[DFT-LDA] CrMn2GaN (P4/mmm), P4/mmm order with 33% unlike pairs: DOS within ~0.4 eV of EF = 0.966 states/eV per atom, spin polarization P close to the Fermi level = 4.22 %, maximum spin magnetic moment on a single atom = 1.017 μB, ΔE relative to the Pmm2 configuration = 0.108 meV per atom